Calculated properties

Calculations on a P<sub>Si</sub> center in BeZnSi<sub>2</sub>As<sub>4</sub> in I-4, No. 82 (2d site at (0, 0.5, 0.75), at the chemical potential limit giving the lowest defect formation energy) with r2SCAN with HSE06 band edges yield a formation energy with Fermi level at valence band top (charge +1) of 0.21 eV, a formation energy with Fermi level at valence band top (charge 0) of 1.56 eV and a formation energy with Fermi level at valence band top (charge -1) of 3.25 eV.